Q: What does MACE-MPA-0 (machine-learned potential) give for orthorhombic GaAl2As3 (gallium aluminum arsenide) (space group #36)?
A: The formation energy from the elements is -0.4 eV atom⁻¹.

Q: What does hybrid DFT (HSE06) give for a Ni-for-Mn substitution (next to 2 Ir and 10 Mn) in hexagonal Mn-Ir compound Mn5Ir (space group #189) (1 in 30) (remark: doubtful: the reference from which the result counts may be unsound)?
A: The energy of substitution is -2.0 eV.

Q: What does hybrid DFT (HSE06) give for monoclinic HfVO4 (hafnium vanadium oxide) (space group #13)?
A: The cell volume per atom is 10 Å³/atom.

Q: What does DFT-PBEsol give for the tetragonal Ta-Au-Al compound Ta2AuAl(100) surface (space group #139) (5.8 Å film)?
A: The electron work function is 4.2 eV.

Q: What does DFT (r2SCAN) give for the trigonal Pd-Cu compound Pd2Cu7(11-20) surface (space group #162) (9.0 Å film)?
A: The electron work function is 4.7 eV.

Q: What does DFT (r2SCAN) give for a Mn-for-Nb substitution in A15 Nb3Te (1 in 24)?
A: The energy of substitution is 1.0 eV.

Q: What does HSE12+SOC give for the (110) surface of Ti2TaGe (space group P4/mmm) (9.4 Å film)?
A: The calculated energy gap is 0.0 eV.

Task: estimate the optB88-vdW result for the tetragonal Sn2Pb3S4Se(100) surface (space group #107) (6.2 Å film) (remark: doubtful: the cells may differ in a second way, such as a distortion that only some of them made, so their differences needn't come from the stated change).
Answer: ionization potential (IP) 4.4 eV